Calculated properties

When a layer of N(CH3)2 adsorbed on the silicon-terminated (210) face of TiSi (indexed with b < c < a) (cell cross-section 0.97 nm^2) is calculated with optB88-vdW//rev-vdW-DF2 (remark: not checked against measurements; the surface itself rearranges; a forced packing, past saturation), the Ē_f per adsorbate (θ = 7.2 nm⁻², zero of energy: CH4(g), NH3(g), H2(g)) is 2.21 eV.